Calculated properties

compound; space group; theory; remark; energy of mixing from Nb2CSTe and Nb2CSeTe in the P3m1 structure [meV/atom]
Nb₄C₂SeSTe₂; Cm, no. 8; HSE03; doubtful: it includes the strain energy of another functional's geometry; 0.108